crystal; symmetry; functional; result
Cu1 Mg1 O8 S2; P2_1/c; DFT-r2SCAN; "average Cu vibrational frequency ω_av 194 cm-1; average Mg vibrational frequency ω_av 312 cm-1; average S vibrational frequency ω_av 693 cm-1; average O vibrational frequency ω_av 529 cm-1"
Ag1 Ba1 La1 S1 Se2; Cmcm; r2SCAN+rVV10; "average Ag vibrational frequency ω_av 89 cm-1; average Ba vibrational frequency ω_av 79 cm-1; average La vibrational frequency ω_av 113 cm-1; average Se vibrational frequency ω_av 126 cm-1; average S vibrational frequency ω_av 221 cm-1"
GeSi; Pmma; DFT-r2SCAN; "average Ge vibrational frequency ω_av 193 cm-1; average Si vibrational frequency ω_av 333 cm-1"
CdIn4P4Se; R3m; r2SCAN+rVV10; "average Cd vibrational frequency ω_av 100 cm-1; average In vibrational frequency ω_av 122 cm-1; average P vibrational frequency ω_av 289 cm-1; average Se vibrational frequency ω_av 149 cm-1"
Cr1 F8 In2 Ti1; P-1; r2SCAN+U+rVV10; "average In vibrational frequency ω_av 69 cm-1; average Cr vibrational frequency ω_av 335 cm-1; average Ti vibrational frequency ω_av 310 cm-1; average F vibrational frequency ω_av 279 cm-1"
Ba3 O9 Ti1 W1 Zn1; P6_3mc; DFT-r2SCAN; "average Ba vibrational frequency ω_av 99 cm-1; average Zn vibrational frequency ω_av 163 cm-1; average Ti vibrational frequency ω_av 343 cm-1; average W vibrational frequency ω_av 187 cm-1; average O vibrational frequency ω_av 399 cm-1"
Co1 Cu1 O4 Pd1; Imma; r2SCAN+U; "average Cu vibrational frequency ω_av 146 cm-1; average Co vibrational frequency ω_av 337 cm-1; average Pd vibrational frequency ω_av 262 cm-1; average O vibrational frequency ω_av 494 cm-1"
La2 Ni1 O6 Zn1; R-3; r2SCAN+U; "average La vibrational frequency ω_av 129 cm-1; average Zn vibrational frequency ω_av 207 cm-1; average Ni vibrational frequency ω_av 361 cm-1; average O vibrational frequency ω_av 391 cm-1"
layered monoclinic GeSe2; -; r2SCAN+rVV10; "average Ge vibrational frequency ω_av 203 cm-1; average Se vibrational frequency ω_av 139 cm-1"
Ruddlesden–Popper NaLaTiO4; -; DFT-r2SCAN; "average Na vibrational frequency ω_av 145 cm-1; average La vibrational frequency ω_av 139 cm-1; average Ti vibrational frequency ω_av 360 cm-1; average O vibrational frequency ω_av 382 cm-1"
Ti3Nb2C4; C2/m; DFT-r2SCAN; "average Ti vibrational frequency ω_av 298 cm-1; average Nb vibrational frequency ω_av 216 cm-1; average C vibrational frequency ω_av 592 cm-1"
Ga1 In3 P4; P-43m; DFT-r2SCAN; "average In vibrational frequency ω_av 124 cm-1; average Ga vibrational frequency ω_av 166 cm-1; average P vibrational frequency ω_av 296 cm-1"